* B5P2AsSb2 (P1), P1 ordered phase, 56% dissimilar pairs: DFT-r2SCAN mean electron effective mass 0.29 electron masses
* C18H15NO2 (P2_1): HSE06+D3 mean electron effective mass 2.45 electron masses
* C6H2B2Cl2O4 (P-1), pressurized to 1 GPa: HSE06+D3(BJ) (remark: doubtful) mean electron effective mass 1.72 electron masses
* Mg2SbAs3 (Cmc21): DFT-PBEsol mean electron effective mass 0.36 electron masses
* Cs2Na2Mg4Sb3As (I4mm): DFT-HSE06 mean electron effective mass 0.18 electron masses
* Ge2Sn3ZnO6 (P4mm): rVV10 mean electron effective mass 0.68 electron masses
* Al3BNP3 (Cm): DFT-r2SCAN mean electron effective mass 0.24 electron masses
* C18H12As4 (P-1): BEEF-vdW (remark: doubtful: the cells may differ in a second way, such as a distortion that only some of them made, so their differences needn't come from the stated change) mean electron effective mass 0.75 electron masses